First-principles data

Compound; Space group; Functional; Remark; Result
CrFeMgO4(211) slab; #74; r2SCAN+U; may be polar; surface energy 1.70 J/m²
Sn4GeTe4Se; R3m; r2SCAN+rVV10; -; "mass per unit volume 6.29 g cm⁻³; energy relative to competing phases 28 meV per atom; cohesive energy Ec 3.32 eV atom⁻¹"
PbAl2O5; Cmcm; r2SCAN; -; compression modulus 152 GPa
NiSn; P63/mmc; r2SCAN; -; "mass per unit volume 8.67 g cm⁻³; cohesive energy Ec 4.17 eV atom⁻¹; DOS at EF 0.481 per eV per atom"